rhombohedral Ca2BiSbO6 (space group R3, no. 146), calculated at 600 K | DFT (r2SCAN) | frequency at 50% cumulative lattice thermal conductivity 52 cm⁻¹ | frequency at 90% cumulative lattice thermal conductivity 212 cm⁻¹